Calculated properties

[r2SCAN] trigonal BaPaMoO6 (P-31c, no. 163): nearest neighbours (Mo–O) = 1.98 Å, nearest neighbours (Pa–O) = 2.17 Å, nearest neighbours (Ba–O) = 2.73 Å
[r²SCAN + spin-orbit coupling] triclinic C13H13BrO3S (P-1, no. 2): valence spin splitting = 0.00 meV, valence spin splitting coefficient α = 0.00 eV Å, conduction spin splitting = 0.00 meV, conduction spin splitting coefficient α = 0.00 eV Å
[r2SCAN] monoclinic caesium magnesium phosphate (CsMgPO4) (P21/c, no. 14): shear modulus = 17.0 GPa, Young's modulus = 44.8 GPa, Poisson ratio = 0.32, density = 3.50 g/cm³, hydrostatic bulk modulus = 39.1 GPa, universal anisotropy index = 1.1
[HSE06] cubic CaRh3O4 (Pm-3n, no. 223): sizes of the largest moments within atomic spheres (Rh) = 0.47 μB
[r2SCAN] orthorhombic Rb3RuH7 (Fmm2, no. 42): electron density of states mass = 1.1 m_e, effective density of conduction states at 300 K = 3e+19 per cm³, distance to the next conduction band = 0.13 eV, hole mass = 38 m_e, hole density of states mass = 40 m_e, effective density of valence states at 300 K = 6.4e+21 per cm³
[r2SCAN] Ti5H6 (Immm): permittivity at 633 nm (ε1) = 1.9, permittivity at 633 nm (ε2) = 18
[r2SCAN] MgRh3 (I4/mmm): states at the Fermi level = 0.71 per eV per atom
[r2SCAN] hexagonal V4ZnC2S (P-6m2, no. 187): colour CIELAB (L*) = 77, colour CIELAB (a*) = 1, colour CIELAB (b*) = -5, colour CIELAB (C*) = 5
[r2SCAN] Pt3AuB (C2/m): absorption of a small sphere in water (400 to 700 nm) = 21 μm²/μm³, absorption of a small sphere in water (700 to 1350 nm) = 4.1 μm²/μm³
[r²SCAN+rVV10] monoclinic Rb2CuTe2 (C2/m, no. 12): volume = 35.8 Å³/atom
[r²SCAN+rVV10] monoclinic TlPuSn2Br8 (P2/m, no. 10): calculated least direct gap = 1.05 eV, calculated band gap with spin-orbit coupling = 0.79 eV
[r²SCAN+rVV10] CeAuSb (P63/mmc): field gradient Vzz (Sb) = -12.3 ×10²¹ V/m², field gradient's asymmetry (Sb) = 0.00, quadrupole coupling size (Sb) = 162 MHz, highest NQR line (Sb) = 48.6 MHz
[r2SCAN] rhombohedral Li7Ba2 (R-3m, no. 166): volume = 31.6 Å³/atom
[r²SCAN+rVV10 shifted to the HSE06 gap] MgIn2S4 (R-3m): refractive index at long wavelengths = 2.33, electronic permittivity = 5.41, refractive index at 589 nm = 2.49, birefringence at long wavelengths = 0.166, birefringence at 589 nm = 0.182, onset of direct absorption at 1 per μm = 2.42 eV
[r²SCAN+rVV10] monoclinic PSe2 (C2/m, no. 12): hole density of states mass = 0.88 m_e, effective density of valence states at 300 K = 2.1e+19 per cm³, distance to the next valence band = 0.08 eV
[r2SCAN] tetragonal La5Cu2Ag (I4/mcm, no. 140): mean Bader charge (La) = 0.86 e, mean Bader charge (Cu) = -1.32 e, mean Bader charge (Ag) = -1.68 e
[r2SCAN] orthorhombic Zr2Fe5B4 (Fmmm, no. 69): quadrupole coupling size (B) = 1.02 MHz, highest NQR line (B) = 0.540 MHz
[r2SCAN] hexagonal Ti5CuSb3 (P63/mcm, no. 193): resistivity times mean free path along worst axis = 33.0 ×10⁻¹⁶ Ω m²
[r2SCAN] Y3Ni2Zn (P4/mmm): interband ε2 (3 eV) = 9.4, interband ε2 (5 eV) = 9.5
[r2SCAN] orthorhombic RbTlF2 (Pmc21, no. 26): volume = 22.1 Å³/atom
[r2SCAN] monoclinic Rb4PdO4 (C2/m, no. 12): mean Bader basin volume (Rb) = 25.6 Å³, mean Bader basin volume (Pd) = 17.1 Å³, mean Bader basin volume (O) = 17.0 Å³
[r2SCAN] monoclinic Au4InSb (Cm, no. 8): states at the Fermi level = 0.26 per eV per atom
[HSE06] orthorhombic iodine oxytrifluoride (IOF3) (P212121, no. 19): calculated band gap = 4.85 eV
[r2SCAN] KTP-type RbSc(AsO4)F: hole mass (along c) = 11 m_e, hole mass (along b) = 22 m_e